First-principles data

crystal, system, method, Si-Si WBO (bond to leaving group), charge of the central Si in Knizia's intrinsic atomic orbital scheme [e], leaving-silicon IAO charge [e]
second transition state in the aqueous cleavage of the Si-Si bond of SiF3-Si(SiH3)(GeH3)2 (a cluster model of SiGe) by water, "3 further explicit waters, in pure water, associative path; at this point: Si-Si breaks and 2 H transfers", ωB97M-V/SMD//B3LYP-D4, 0.17, 2.06, -0.43